At the SOGGA level, the (11-20) facet of V2RhC (P63/mmc, hexagonal) (7.1 Å thick film) shows an E_vac − EF of 4.03 eV.
At the DFT (r2SCAN) level, the (001) facet of Au5Cu4Ga2 (C2/m, monoclinic) (9.6 Å thick film) shows an E_vac − EF of 4.67 eV.
At the r²SCAN+SOC level, the (110) facet of Ta2MoGa (P4/mmm, tetragonal) (9.4 Å thick film) shows an E_vac − EF of 4.93 eV.
At the SCAN+rVV10 level, the (010) facet of YbPtGe (Pnma, orthorhombic) (8.7 Å thick film) shows an E_vac − EF of 4.01 eV.
According to sX-LDA, the (101) facet of HfSb2 (I4/mcm, tetragonal) (11.3 Å thick film) has an E_vac − EF of 4.63 eV.
According to DFT-PBEsol, the (10-10) facet of Zr6AlAs2 (P-62m, hexagonal) (19.0 Å thick film) has an E_vac − EF of 3.57 eV.
At the rev-vdW-DF2 level, the (110) facet of V3W3N4 (P4mm, tetragonal) (6.1 Å thick film) shows an E_vac − EF of 4.19 eV.
According to DFT (r2SCAN), the (010) facet of Ag7Zn2Ga2 (Imm2, orthorhombic) (11.7 Å thick film) has an E_vac − EF of 4.25 eV.
According to HISS, the (110) surface of Y2IrIn (P4/mmm) (9.7 Å film) has an E_vac − EF of 3.55 eV.
According to MS1, the (010) facet of SrPd2Bi (Pna21, orthorhombic) (9.7 Å thick film) has an E_vac − EF of 3.49 eV.
At the hybrid DFT (HSE06) level, the (001) facet of VNiGe (Pnma, orthorhombic) (7.0 Å thick film) shows an E_vac − EF of 4.48 eV.
At the DFT (r2SCAN) level, the (010) facet of Au3GeSb (P-1, triclinic) (6.2 Å thick film) shows an E_vac − EF of 4.63 eV.
According to hybrid DFT (HSE06), the (11-20) facet of Hf3NbN4 (R-3m, rhombohedral) (6.3 Å thick film) has an E_vac − EF of 3.15 eV.
According to BLYP, the (11-20) facet of Hf2GaN (R-3m, rhombohedral) (6.4 Å thick film) has an E_vac − EF of 2.63 eV.
According to DFT-PBEsol, the (10-10) facet of MnCoGe (P63/mmc, hexagonal) (7.0 Å thick film) has an E_vac − EF of 4.80 eV.
At the r²SCAN+D3(BJ) level, the (100) surface of Sc2Cu2Zn3 (C2/m) (8.3 Å film) shows an E_vac − EF of 3.39 eV.
At the SG4 level, the (10-10) facet of MgLaCu2Ga2 (P-3m1, trigonal) (11.0 Å thick film) shows an E_vac − EF of 4.10 eV.
At the HISS+SOC level, the (100) facet of Nb2Au (P4/nmm, tetragonal) (5.0 Å thick film) shows an E_vac − EF of 3.80 eV.
At the DFT-PBEsol level, a (110) thin film of Hf5In3 (t_film ≈ 11 Å, surface ∥ parent {100}_cubic) shows an E_vac − EF of 4.02 eV.
According to DFT (r2SCAN), the (100) facet of Mg7Sn (I4/mmm, tetragonal) (8.9 Å thick film) has an E_vac − EF of 3.76 eV.
At the HISS level, the (11-20) facet of Sc3Sb2S (P-3m1, trigonal) (7.8 Å thick film) (remark: doubtful) shows an E_vac − EF of 3.86 eV.
According to DFT (r2SCAN), the (010) facet of WSi3C4 (Cm, monoclinic) (7.7 Å thick film) has an E_vac − EF of 4.65 eV.
According to EV93, the (110) facet of CrIr5 (P4/mmm, tetragonal) (7.6 Å thick film) (remark: doubtful) has an E_vac − EF of 4.65 eV.
At the DFT-PBEsol level, the (100) facet of Ba2ScO4 (I4/mmm, tetragonal) (10.3 Å thick film) shows an E_vac − EF of 4.46 eV.
At the DFT (r2SCAN) level, Va(S)^{×} (next to 3 Mn) in a sheet of TiMn2S6 (27-atom supercell) (remark: doubtful) shows an E_vac − EF of 5.87 eV.
At the hybrid DFT (HSE06) level, the (100) facet of U2Co2In (P4/mbm, tetragonal) (3.7 Å thick film) shows an E_vac − EF of 3.37 eV.
At the hybrid DFT (HSE06) level, a (010) thin film of Y2Ni2Sn (t ≈ 11 Å, outermost Ni atoms replaced with Pd) shows an E_vac − EF of 3.76 eV.
According to DFT (r2SCAN), a (110) thin film of LaYRhCu (with a thickness of about 10 Å) has an E_vac − EF of 2.76 eV.
According to optB88-vdW, the (100) facet of Sc2HfP2 (P4/mbm, tetragonal) (13.8 Å thick film) has an E_vac − EF of 4.11 eV.
According to SOGGA, the (10-11) surface of Ni6Zn8Ga (R-3) (11.1 Å film) has an E_vac − EF of 4.35 eV.
At the DFT (r2SCAN) level, the (101) facet of Y3RuNi2 (P4/mmm, tetragonal) (12.7 Å thick film) shows an E_vac − EF of 3.27 eV.
At the vdW-DF2 level, a (101) thin film of NbIr (t ≈ 9 Å, outermost Nb atoms replaced with Mn) shows an E_vac − EF of 4.34 eV.